compound & symmetry & case & functional & result \\
\hline
ZrTaIr$_{2}$ & P4/mmm & - & DFT-r2SCAN & formation energy per atom -0.73 eV per atom \\
La$_{4}$As$_{2}$TeS & Imma & (110) surface, 12.2 Å film & HISS & vacuum work function 2.63 eV \\